r2SCAN meta-GGA predicts that K2HfIrO6 (Fmmm) has a calculated smallest direct band-gap energy E_g,dir of 0.12 eV.